HSE06 predicts that Zr4CN3 (Pm-3m) has an energy of formation of -1.67 eV per atom.
PET-OMat-S (machine-learned potential) gives Zr2AuAg (I4/mmm) an elastic constant C11 of 128.6 GPa, an elastic constant C12 of 85.78 GPa, an elastic constant C13 of 100.8 GPa, an elastic constant C33 of 160.8 GPa and an elastic constant C44 of 65.39 GPa.